Computed values

Calculations on Ni₇AlGe₂ (I4/mmm) with MS0 yield a DOS within ~0.2 eV of EF of 0.560 states/eV per atom.
Calculations on lithium niobate-type ZnGeO₃ with HSE06 yield an energy at which optical absorption first reaches 10 per micrometre of 5.009 eV, a 589 nm reflectivity of 10.59 %, a real refractive index (589 nm) of 1.965, an extinction coefficient at 589 nm of 0.000, a real refractive index (193 nm) of 2.193 and an extinction coefficient at 193 nm of 0.295.
Calculations on PbCu₃O₄ (Pc) with LDA yield a DOS within ~0.4 eV of EF of 0.781 states/eV per atom and a maximum site-projected spin moment of 0.002 μB.
With PET-OMat-S (machine-learned potential), we obtain for MnCrP₂ (P6₃/mmc) (cell parameters taken from MnWP₂) a c44 of 118.5 GPa, a Poisson's ratio (Voigt–Reuss–Hill average) of -0.053, a polycrystalline P-wave velocity of 4.817 km s⁻¹, a polycrystalline transverse sound velocity of 3.492 km s⁻¹ and a ΘD (elastic) of 470.0 K.
With r²SCAN, we obtain for Zr2Nb4Mo2Si3Ge (C2) a DOS within ~0.4 eV of EF of 0.679 states/eV per atom.
Calculations on NbMoSe₄ (P3̄m1) with r²SCAN+rVV10 yield a DOS within ~0.4 eV of EF of 0.381 states/eV per atom.
Experiment gives AuCN (hexagonal, P6mm) a density of 7.12 g/cm³. With r²SCAN+D3(BJ), we obtain for AuCN (R3m) a volumetric mass density of 6.844 g/cc, a mean NN distance of 1.414 Å, a lattice parameter c of 5.062 Å and an average Au-site bond length (2 nearest neighbors) of 1.949 Å.
With r²SCAN+D3(BJ), we obtain for 1T-HfTe₂ (P3̄m1) (under uniaxial strain of +1.6% in the [112̄0] direction) a calculated energy band gap of 0.00 eV.
With HSE06, we obtain for CsVCl₃ (P6₃/mmc) (+0.5% biaxial strain parallel to (0001)) (remark: doubtful: the run may have ended in a false, metastable or unconverged electronic or spin state) a net magnetization of 0.50 μB per atom.
With HSE06, we obtain for Sc₂SbPO₆ (R3m) a formation energy from the elements of -2.60 eV atom⁻¹.
Calculations on Ti₂VMo₂ (R3̄m) (at a pressure of 2 GPa) with r²SCAN yield a unit cell dimension a of 4.408 Å, a lattice parameter c of 13.57 Å, a volumetric mass density of 7.388 g/cc, a mean NN distance of 2.642 Å, a minimum first-shell distance around V of 2.722 Å and a maximum first-shell bond length around vanadium of 3.064 Å.
With mTASK, we obtain for AgNCO (P21/m) a calculated energy band gap of 4.34 eV.